formula & symmetry & theory & result \\
\hline
K$_2$Na$_2$CeO$_4$ & #12 & r2SCAN meta-GGA & rms displacement at 298 K (Ce, a) 0.090 Å; rms displacement at 298 K (Ce, b) 0.067 Å; rms displacement at 298 K (Ce, c) 0.086 Å; rms displacement at 298 K (O, a) 0.109 Å; rms displacement at 298 K (O, b) 0.098 Å; rms displacement at 298 K (O, c) 0.104 Å \\
Na$_3$NiH$_5$ & #63 & r2SCAN meta-GGA & rms displacement at 298 K (H, a) 0.213 Å; rms displacement at 298 K (H, b) 0.253 Å; rms displacement at 298 K (H, c) 0.200 Å \\
EuZnSbF & #129 & r2SCAN meta-GGA & rms displacement at 298 K (Eu, c) 0.128 Å; rms displacement at 298 K (Eu, perpendicular to c) 0.102 Å; rms displacement at 298 K (Zn, c) 0.139 Å; rms displacement at 298 K (Zn, perpendicular to c) 0.123 Å; rms displacement at 298 K (Sb, c) 0.115 Å; rms displacement at 298 K (Sb, perpendicular to c) 0.104 Å \\
SrCaYRuO$_6$ & #7 & r2SCAN meta-GGA & rms displacement at 298 K (O, a) 0.086 Å; rms displacement at 298 K (O, b) 0.087 Å; rms displacement at 298 K (O, c) 0.088 Å \\
KZnP & #194 & r2SCAN meta-GGA & rms displacement at 298 K (K, c) 0.124 Å; rms displacement at 298 K (K, perpendicular to c) 0.133 Å; rms displacement at 298 K (Zn, c) 0.112 Å; rms displacement at 298 K (Zn, perpendicular to c) 0.091 Å; rms displacement at 298 K (P, c) 0.140 Å; rms displacement at 298 K (P, perpendicular to c) 0.082 Å \\
Ba$_2$ZnSb$_2$ & #72 & r2SCAN+rVV10 & rms displacement at 298 K (Ba, a) 0.116 Å; rms displacement at 298 K (Ba, b) 0.113 Å; rms displacement at 298 K (Ba, c) 0.116 Å; rms displacement at 298 K (Zn, a) 0.115 Å; rms displacement at 298 K (Zn, b) 0.118 Å; rms displacement at 298 K (Zn, c) 0.112 Å \\
Sr$_3$Cu$_2$Fe$_2$O$_5$Se$_2$ & #139 & r2SCAN meta-GGA & rms displacement at 298 K (Sr, c) 0.103 Å; rms displacement at 298 K (Sr, perpendicular to c) 0.088 Å; rms displacement at 298 K (Cu, c) 0.125 Å; rms displacement at 298 K (Cu, perpendicular to c) 0.142 Å; rms displacement at 298 K (Fe, c) 0.072 Å; rms displacement at 298 K (Fe, perpendicular to c) 0.072 Å \\
γ-manganese monosulfide & #186 & r2SCAN meta-GGA & rms displacement at 298 K (Mn, c) 0.133 Å; rms displacement at 298 K (Mn, perpendicular to c) 0.130 Å; rms displacement at 298 K (S, c) 0.125 Å; rms displacement at 298 K (S, perpendicular to c) 0.123 Å \\
BaMg$_3$TiN$_4$ & #8 & r2SCAN meta-GGA & rms displacement at 298 K (Ti, a) 0.060 Å; rms displacement at 298 K (Ti, b) 0.058 Å; rms displacement at 298 K (Ti, c) 0.058 Å; rms displacement at 298 K (N, a) 0.078 Å; rms displacement at 298 K (N, b) 0.071 Å; rms displacement at 298 K (N, c) 0.077 Å \\
CsGdCdSe$_3$ & #63 & r2SCAN+rVV10 & rms displacement at 298 K (Cd, a) 0.113 Å; rms displacement at 298 K (Cd, b) 0.143 Å; rms displacement at 298 K (Cd, c) 0.104 Å; rms displacement at 298 K (Se, a) 0.106 Å; rms displacement at 298 K (Se, b) 0.118 Å; rms displacement at 298 K (Se, c) 0.107 Å \\
TiCu$_2$P & #141 & r2SCAN meta-GGA & rms displacement at 298 K (Ti, c) 0.062 Å; rms displacement at 298 K (Ti, perpendicular to c) 0.069 Å; rms displacement at 298 K (Cu, c) 0.079 Å; rms displacement at 298 K (Cu, perpendicular to c) 0.076 Å; rms displacement at 298 K (P, c) 0.068 Å; rms displacement at 298 K (P, perpendicular to c) 0.064 Å \\
ErNiGa$_2$ & #63 & r2SCAN meta-GGA & rms displacement at 298 K (Er, a) 0.079 Å; rms displacement at 298 K (Er, b) 0.077 Å; rms displacement at 298 K (Er, c) 0.078 Å; rms displacement at 298 K (Ni, a) 0.073 Å; rms displacement at 298 K (Ni, b) 0.080 Å; rms displacement at 298 K (Ni, c) 0.084 Å \\